Computed values

Ru(0001) with O adatoms occupying 25% of the hcp hollow sites in a (2×2) array, bis(ethylcyclopentadienyl)ruthenium adsorbed on a full inhibitor layer of (dimethylamino)trimethylsilane (bound by SiMe3(NMe2) → SiC3H9* + C2H6N*; 1.1 per nm²), cell footprint 1.76 nm², gas pressure set to 10 Pa by transition-state theory on rev-vdW-DF2//r²SCAN+rVV10 (remark: not checked against measurements; with estimated vibrations) → base-10 logarithm of the equilibrium fractional coverage of the intact adsorbate at 250 °C, without reactions -7.2
bare W(110), MoCl5 adsorbed on a full inhibitor layer of 1-octanethiol (bound by OctSH → C8H17S* + ½ H2; 6.1 per nm²), less one molecule per cell,, 1.48 nm² cell by r²SCAN+rVV10 (remark: not checked against measurements; it binds more strongly between the inhibitors; the adsorbed precursor is ionized, so this holds only at about one per cell) → E_ads of the molecule (negative = bound) -1.26 eV
clean (111) face of CoSi₂ exposing a Si-Co-Si triple layer, reaction MoF6 → MoF5* + F*, cell footprint 1.10 nm², gas pressure set to 10 Pa by transition-state theory on r²SCAN+rVV10 (remark: this method missed its lab check on sticking probabilities; a higher saddle may lie on the way; a lower path may exist; a structure isn't fully relaxed; includes a rearrangement of the surface; other bonds change too; the adsorbed molecule has a nearly broken bond; the saddle covers only part of the step; the saddle may be that of another motion) → Arrhenius activation energy of the reaction from the adsorbed state at 250 °C 0.64 eV, log10(ν / s⁻¹) of the reaction out of the adsorbed state at 250 °C 13.0, log10 of the rate constant from the adsorbed state in s⁻¹ at 250 °C 6.8, log10 of the site-normalised forward rate (s⁻¹) at 250 °C, reverse step neglected 4.2
clean cobalt (0001) surface, reaction C4H10O3P* → C4H10O2P* + O* at a full inhibitor layer of butylphosphonic acid (bound by BuPO3H2 → PC4H10O3* + ½ H2; 5.4 per nm²), 1.47 nm² periodic slab model by r²SCAN+rVV10 → q_Bader of the reacting Co atom at the transition state 0.24 e, q_Bader of the reacting P atom at the transition state 2.72 e, q_Bader of the reacting O atom at the transition state -1.10 e
amorphous HfO2 with 6.7 OH per nm², reaction O-H* + ZrCl4 → O-ZrCl3* + HCl at a full inhibitor layer of aniline (bound by aniline + OH* → C6H6N* + H2O; 4.2 per nm²), less one molecule per cell,, 1.19 nm² cell, gas at 10 Pa by transition-state theory on ωB97M-V//r²SCAN+rVV10 (remark: not checked against measurements; one patch of a glass that a learned potential made; with estimated vibrations) → log10 of the net rate per site in s⁻¹ at 150 °C, ignoring competing reactions -2.3, log10 of the net rate per site in s⁻¹ at 250 °C, ignoring competing reactions 0.6, log10 of the net rate per site in s⁻¹ at 350 °C, ignoring competing reactions 2.6
clean copper (111) surface, reaction [C5H7O2]* + Ru(chd)(CO)3 → [C5H7O2]Ru(chd)(CO)2* + CO (Ru(chd)(CO)3 = tricarbonyl(1,3-cyclohexadiene)ruthenium) at a full inhibitor layer of acetylacetone (enol) (bound by Hacac → C5H7O2* + ½ H2; 2.7 per nm²), less one molecule per cell,, cell footprint 1.48 nm², gas pressure set to 10 Pa by transition-state theory on optB88-vdW//r²SCAN+rVV10 (remark: not checked against measurements; from a constrained structure, not a true saddle; with estimated vibrations) → log10 of the net rate per site in s⁻¹ at 150 °C, ignoring competing reactions -6.8, log10 of the net rate per site in s⁻¹ at 250 °C, ignoring competing reactions -5.3, log10 of the net rate per site in s⁻¹ at 350 °C, ignoring competing reactions -4.4
amorphous Si3N4 with 4.3 NH2 and 4.3 NH per nm², carrying the product of N-H* + Ru(EtCp)(NC4H4) → N-Ru(EtCp)* + pyrrole, reaction Ru(EtCp)* + H2 → RuH(EtCp)* + H* (with that H on an atom that held the fragment), 1.16 nm² periodic slab model by r²SCAN+rVV10 (remark: not checked against measurements; a higher saddle may lie on the way; a lower path may exist; its edge-sharing tetrahedra may be unusually reactive; one patch of a glass that a learned potential made; the precursor's own reaction is doubtful; the slab has a lower form) → surface reaction barrier starting from the adsorbed state 0.90 eV, E_TS − E(separated reactants) 0.81 eV
disordered RuO₂ adlayer on Ru(0001) with surface OH coverage of 3.8 per nm² (model of native RuOx on Ru), reaction RuCpEt(CO)2 → Ru(C5H5)Et(CO)* + CO* (RuCpEt(CO)2 = dicarbonyl(cyclopentadienyl)(ethyl)ruthenium), 1.57 nm² periodic slab model by optB88-vdW//r²SCAN+rVV10 (remark: not checked against measurements; its electronic state is in doubt; one patch of a glass that a learned potential made) → ΔE, separated reactants → adsorbed products -0.63 eV
amorphous SiO2 with 4.1 OH per nm², reaction [C8H18O3P]* + Ru(tmm)(CO)3 → [C8H18O3P]Ru(tmm)(CO)2* + CO (Ru(tmm)(CO)3 = tricarbonyl(trimethylenemethane)ruthenium) at a full inhibitor layer of octylphosphonic acid (bound by OctPO3H2 + OH* → PC8H18O3* + H2O; 4.1 per nm²), less one molecule per cell,, 1.45 nm² cell by rev-vdW-DF2//r²SCAN+rVV10 (remark: not checked against measurements; one patch of a glass that a learned potential made; the reference layer relaxed to a lower form; the slab has a lower form) → ΔE, separated reactants → adsorbed products 1.73 eV
hydroxylated rutile SnO₂(110) with terminal and bridging OH at 4.7 and 4.7 per nm² respectively, reaction O-[C3H9Si]* + MoO2Cl2 → O-MoO2Cl* + [C3H9Si]Cl at a full inhibitor layer of (dimethylamino)trimethylsilane (bound by SiMe3(NMe2) + H* → SiC3H9* + C2H7N; 2.3 per nm²), cell footprint 1.29 nm², gas pressure set to 10 Pa by transition-state theory on rev-vdW-DF2//r²SCAN+rVV10 (remark: not checked against measurements; an unconfirmed saddle; sensitive to the slab's thickness; with estimated vibrations) → log10 of the net rate per site in s⁻¹ at 250 °C, ignoring competing reactions -20.9, log10 of the net rate per site in s⁻¹ at 400 °C, ignoring competing reactions -16.3, log10 of the net rate per site in s⁻¹ at 550 °C, ignoring competing reactions -13.3
amorphous WO₃ with an OH density of 4.1 nm⁻², as a model of native W oxide, HfCl4 adsorbed on a full inhibitor layer of 3-hexyne (bound by hexyne + H* → C6H11*; 2.7 per nm²), 1.46 nm² periodic slab model by r²SCAN+rVV10 (remark: not checked against measurements; one patch of a glass that a learned potential made) → E_ads of the molecule (negative = bound) -0.61 eV
clean molybdenum (110) surface, MoF6 adsorbed on a full inhibitor layer of butanethiol (bound by BuSH → C4H9S* + ½ H2; 5.9 per nm²), less one molecule per cell,, 1.54 nm² periodic slab model by r²SCAN+rVV10 (remark: not checked against measurements) → E_ads of the molecule (negative = bound) -2.47 eV